trigonal In3Al3PSb5 [P3m1, no. 156], neutral point defect P_Sb (site 2 of 5), relative to the pure elements, supercell of 36 atoms
functional: SevenNet-l3i5 (machine-learned potential)
formation energy: -0.29 eV

orthorhombic RbAgH2Br4 (010) surface [I222, no. 23], 4.0 Å slab
functional: TASK
ionization potential: 6.15 eV

trigonal Ga3BN2P2 [P3m1, no. 156]
functional: PBEsol
volume: 13.5 Å³ per atom

tetragonal HfNi2Si2 [I4/mmm, no. 139]
functional: vdW-DF2
density of states within about 0.4 eV of the Fermi level: 0.585 states/eV per atom